First-principles data

Crystal, Theory, Remark, "Distance from the Bi atom to its nearest neighbour, S (charge +1) [Å]", Bader charge of the Bi atom (charge +1) [e], Net spin moment (charge 0) [μB], "Distance from the Bi atom to its nearest neighbour, S (charge 0) [Å]", Bader charge of the Bi atom (charge 0) [e], Net spin moment (charge -1) [μB]
Mo-site Bi in free-standing 2H-MoS2 single layer, HSE06 hybrid DFT, "such sites, shapes and spins missed their lab check", 2.64, 1.33, 1, 2.62, 1.34, 0.0